Computed values

Compound; Symmetry; Method; Remark; Mixing enthalpy with respect to P6̄2m LaIrZn and P6̄2m LaNiZn [meV/atom]
Zn₃IrNi₂La₃; P6̄; optB88-vdW; doubtful: it includes the strain energy of another functional's geometry; -10.96